Simulation summary

| compound | space group | case | theory | result |
|---|---|---|---|---|
| LaPd3Au2 | P6/mmm | - | HISS | density of states within about 0.2 eV of the Fermi level 0.223 states/eV per atom |
| Zr2NbAg | P4/mmm | - | LDA+SOC | density of states within about 0.2 eV of the Fermi level 1.055 states/eV per atom; mean Fermi velocity 3.261 10⁵ m/s |
| ordered Ta$_{1.5}$Nb$_{2.5}$Pt | Amm2 | +2.4% shear strain between [010] and [100] | DFT-LDA | density of states within about 0.2 eV of the Fermi level 1.081 states/eV per atom |
| Co5Pd | P-3m1 | at 5 GPa | GGA-PBEsol | density of states within about 0.2 eV of the Fermi level 1.072 states/eV per atom; spin polarisation near the Fermi level -69.96 %; largest spin moment on one atom 1.754 μB |
| V2AlC MAX phase | P63/mmc | -3% uniaxial strain along [11-20] | HSE | density of states within about 0.2 eV of the Fermi level 0.390 states/eV per atom; energy relative to the unstrained cell 10.03 meV/atom; uniaxial stress, positive in tension -9.225 GPa |
| SrLaYAg | P4mm | - | DFT-LDA | density of states within about 0.2 eV of the Fermi level 1.086 states/eV per atom; mean Fermi velocity 2.860 10⁵ m/s |
| niobium disulphide | R$\bar{3}$m | -1.5% biaxial strain in the (0001) plane, other dimensions held | rVV10 | density of states within about 0.2 eV of the Fermi level 0.601 states/eV per atom; mean Fermi velocity 4.318 10⁵ m/s; energy relative to the unstrained cell 4.946 meV/atom; mean in-plane stress, positive in tension -2.737 GPa |
| LaRhGe | P$\bar{6}$m2 | - | DFT-LDA | density of states within about 0.2 eV of the Fermi level 0.974 states/eV per atom; mean Fermi velocity 3.376 10⁵ m/s |
| AuAg$_2$Zn | I$\bar{4}$m2 | on the lattice of AuCu2Zn | HSEsol | density of states within about 0.2 eV of the Fermi level 0.212 states/eV per atom; mean Fermi velocity 15.15 10⁵ m/s |
| ZrTi$_2$InC | P4/mmm | - | N12 | density of states within about 0.2 eV of the Fermi level 0.766 states/eV per atom |
| La$_2$Ru$_2$Zn | Immm | - | r2SCAN+rVV10 | density of states within about 0.2 eV of the Fermi level 0.542 states/eV per atom |
| Ta$_5$Fe | P4/mmm | -1.2% biaxial strain in the (100) plane | HSEsol | density of states within about 0.2 eV of the Fermi level 0.740 states/eV per atom; spin polarisation near the Fermi level 11.59 %; largest spin moment on one atom 2.324 μB; energy relative to the unstrained cell 4.225 meV/atom; mean in-plane stress, positive in tension -3.665 GPa |